- ScKr2F7 in P4mm: r2SCAN bulk modulus 30 GPa
- Li<sub>2</sub>Si<sub>2</sub>O<sub>5</sub>·10H<sub>2</sub>O in C2: r2SCAN+rVV10 net magnetic moment 0.00 μB/atom
- CoGeS<sub>3</sub> in C222<sub>1</sub>: r2SCAN formation energy -0.44 eV/atom
- WOI<sub>2</sub> in P-1: r2SCAN+rVV10 density 6.50 g/cm³, energy above competing phases 61 meV/atom, cohesive energy 4.41 eV/atom, states at Fermi level 0.38 per eV per atom